Simulation summary

compound	space group	system	theory	remark	result
ordered W0.0625Mo0.9375	Cmmm	neutral Mo vacancy (V_Mo) (site 1 of 7), W-rich case, periodic cell with 32 atoms	DFT-PBEsol	-	formation enthalpy 3.14 eV
TaWMo	I4mm	(110) surface plane, 13.5 Å thick film	WC	doubtful: it includes the strain energy of another functional's geometry	surface energy 3.19 J/m2
NiAs-type MgTe	-	(11-20) surface plane, 6.3 Å thick film	revTPSS	-	IP 5.48 eV
MoCr	Pm-3m	(110) surface plane, 8.4 Å thick film	DFT (LDA)	-	work function Φ 4.98 eV
Ba5Nb4O15	P-3m1	Ag substituting for Nb (6-fold site), 1 in 4	MACE-MPA-0 (machine-learned potential)	-	ΔE_sub 11.57 eV
BaCaAs2	P-6m2	-	DFT-PBEsol	-	polycrystalline shear modulus in the Voigt-Reuss-Hill approximation 24.56 GPa; E_Hill 61.95 GPa; elastic tensor component C11 74.44 GPa; elastic tensor component C12 33.95 GPa; elastic tensor component C13 24.70 GPa; elastic tensor component C33 74.40 GPa
SrS2	C2/c	(010) surface plane, 11.2 Å thick film	mTASK	-	EA 1.89 eV
Sr2CaV2O8	Cm	-	vdW-DF3-opt2	doubtful	hole effective mass mh* harmonically averaged over directions 2.535 m0
RhSn2	-	(101) film, about 11 Å thick, with Ge for the outermost Sn	DFT (r2SCAN)	-	electronic density of states near the Fermi level (within about 0.2 eV) 0.511 states/eV per atom
Sc8C4S2TeSe	Imm2	-	PET-OMAD-S (machine-learned potential)	-	speed of sound (shear waves, polycrystal) 4.288 km s⁻¹; Debye temperature from elastic wave velocities 562.2 K
Co4PdNi	P-6m2	(11-20) surface plane, 6.3 Å thick film	hybrid DFT (HSE06)	-	work function Φ 4.34 eV
BaInAuGe2	I4mm	Bi dopant on a Ge site (Bi_Ge), 1 out of 10	DFT-PBEsol	-	electronic density of states near the Fermi level (within about 0.4 eV) 0.352 states/eV per atom
Y5TiN6	C2/m	(010) surface, 15.1 Å film	DFT-PBEsol	-	surface energy 2.04 J/m2
Sc4SbTe4	C2/m	neutral Te vacancy (V_Te) (5-fold site), supercell of 27 atoms	M06-SX	-	electronic density of states near the Fermi level (within about 0.4 eV) 0.280 states/eV per atom
YMoW3Cu3O12	R-3	-	hybrid DFT (HSE06)	doubtful	calculated bandgap energy 1.02 eV
ordered Hf0.5Zr0.5Au	P4mm	neutral Hf-on-Zr antisite (Hf_Zr), relative to the pure elements, supercell of 32 atoms	r2SCAN+rVV10	doubtful: it includes the strain energy of another functional's geometry	formation enthalpy 0.05 eV